DFT results

Compound	Space group	System	Functional	Result
Ni6MnBi	Fm-3m	SL with (m, n) = (1, 1)	PET-OMat-S (machine-learned potential)	average volume per atom 12.7 Å³/atom
ZnInPO	Pmc21	-	LDA	computed bandgap energy 0.00 eV
Cs2AuCuTeSe	C2/m	SL with (m, n) = (2, 2)	PBEsol	Voigt–Reuss–Hill shear modulus 5.23 GPa; Young's modulus (Voigt–Reuss–Hill average) 13.96 GPa; ν (Hill average) 0.335; polycrystalline P-wave velocity 2.019 km s⁻¹; transverse sound velocity vt of the polycrystalline aggregate 1.006 km s⁻¹; Debye temperature (elastic) 98.88 K
ordered BaMo0.5W0.5O4	P2/c	SL with (m, n) = (2, 2)	PBEsol	heat of formation -2.64 eV atom⁻¹